Crystal & Space group & Case & Theory & Remark & Result \\
\hline
Ba2Pt3AuGa4 & P-4m2, tetragonal & 197Au nuclear gamma resonance (NGR) spectrum & r2SCAN & - & quadrupole splitting ΔE_Q of Au 2.47 mm/s; Au-site V_zz 23.3 ×10²¹ V/m²; asymmetry parameter of the electric field gradient at Au 0.00 \\
Gd2OsIrP2O2 & P-4m2, tetragonal & - & r2SCAN & - & abs(C_Q) for Os 258 MHz; highest nuclear quadrupole resonance frequency of osmium 129 MHz; Ir-site V_zz 17.7 ×10²¹ V/m²; asymmetry parameter of the electric field gradient at Ir 0.00; abs(C_Q) for Ir 350 MHz; highest nuclear quadrupole resonance frequency of iridium 175 MHz \\
Mn2Au5 & C2/m & - & r2SCAN & - & width of the hyperbolic region 0.00 eV \\
Fe3Pt & R-3m, rhombohedral & - & r2SCAN+SOC & - & magnetic anisotropy constant K 1.11 MJ/m³; magneto-crystalline anisotropy energy E_MCA 0.12 meV per magnetic atom; μ₀H_K 1.4 T; dimensionless magnetic hardness (κ) 0.58; upper limit of the energy product 829 kJ/m³ \\
La3MnC3 & Cmcm, orthorhombic & - & r2SCAN+SOC & - & magnetic anisotropy constant K 0.047 MJ/m³; magneto-crystalline anisotropy energy E_MCA 0.038 meV per magnetic atom \\
NbVO4 & I4_1/a, tetragonal & - & r2SCAN+SOC & - & magnetic anisotropy constant K -0.032 MJ/m³; magneto-crystalline anisotropy energy E_MCA -0.012 meV per magnetic atom \\
Hf4Pd3Pt & Pm, monoclinic & - & r2SCAN & - & Pt-site V_zz 28.2 ×10²¹ V/m²; asymmetry parameter of the electric field gradient at Pt 0.00 \\
Sc2Fe3Ga & R-3m, rhombohedral & - & r2SCAN+SOC & - & m_L(Fe) with spins along the c direction 0.052 Bohr magnetons; Fe orbital moment for magnetization along the a axis 0.044 Bohr magnetons \\
AuGa2 deposited on AlGaAs2(001) & - & - & r2SCAN with HSE06 band edges & this method failed a lab check: a barrier's change between two contacts on one III–V crystal; this method failed a lab check: a barrier's change between two nitrides or other such compounds on Si or Ge & n-type Schottky barrier height 1.11 eV; p-type Schottky barrier height 0.63 eV \\
Ca6Au2Ga & Fmmm, orthorhombic & 197Au nuclear gamma resonance (NGR) spectrum & r2SCAN & - & quadrupole splitting ΔE_Q of Au -0.52 mm/s; Au-site V_zz -4.85 ×10²¹ V/m²; asymmetry parameter of the electric field gradient at Au 0.07 \\
film of orthorhombic AlInN2(010) [wurtzite (10-10)] on cubic PbTe(100) & - & - & r2SCAN+rVV10 with HSE06 band edges & this method missed its lab check & CBO (AlInN2 relative to PbTe) 0.90 eV \\
U2N2Te & I4/mmm, tetragonal & - & r2SCAN & - & minimum U–N interatomic distance 2.27 Å; minimum U–Te interatomic distance 3.44 Å \\